First-principles data

| crystal | space group | theory | bulk modulus B0 [GPa] |
|---|---|---|---|
| Cs6OTeS | P3m1 | optPBE-vdW | 15 |
| V2TaN | C2/m | MACE-MPA-0 (machine-learned potential) | 184 |